{"compound": "ThPtAl", "space_group": "P-62m", "system": "(21-30) surface", "method": "DFT-r2SCAN", "specific surface energy [J m⁻²]": 1.54}
{"compound": "orthorhombic CaNiGe2", "space_group": "Cmcm, orthorhombic", "system": "(111) slab, spin-restricted", "method": "DFT-r2SCAN", "specific surface energy [J m⁻²]": 1.03}